DFT results

Ta10Ge6B [P-31m]
functional: r²SCAN
reflectivity at 450 nm: 46 %
reflectivity at 550 nm: 54 %
reflectivity at 633 nm: 56 %
reflectivity at 650 nm: 56 %